Calculated properties

In3W4Se11 [P3], (0001) surface plane | r²SCAN+rVV10 | γ_surf: 0.20 J/m²
Ti4WGe3 [I4/mcm] | r2SCAN | enthalpy of formation: -0.62 eV/atom